Simulation summary

At the DFT-HSE06 level, Y₂Bi₄Se₉ [C2/m] shows a calculated smallest direct band-gap energy Eg,dir of 2.08 eV.
When NaBeAs (Ni2In type, P63/mmc) is measured, the density is 3.16 g/cm³ (directly measured density). According to HSEsol, NaBeAs [P-6m2] has a calculated smallest direct band-gap energy Eg,dir of 1.91 eV, a density ρ of 3.15 g/cm^3 and an energy relative to competing phases of 24 meV/atom.
At the DFT-HSE06 level, Na₂Pd₄Pt₃S₈ [Immm] shows a calculated smallest direct band-gap energy Eg,dir of 1.46 eV.
At the DFT-HSE06 level, PbBi₂S₄ [R3̄m] shows a calculated smallest direct band-gap energy Eg,dir of 1.34 eV.